We ran scalar-relativistic Hartree-Fock on an isolated pair of neutral Na and Bi atoms (lowest electronic state found, head-on collision, by centre-of-mass energy) (remark: not checked against measurements; lacks spin-orbit coupling, which matters here) and found that its r_min at 1 eV is 2.367 Å, its r_min at 3 eV is 2.091 Å, its r_min at 10 eV is 1.696 Å, its r_min at 30 eV is 1.358 Å, its r_min at 100 eV is 1.053 Å and its r_min at 300 eV is 0.801 Å.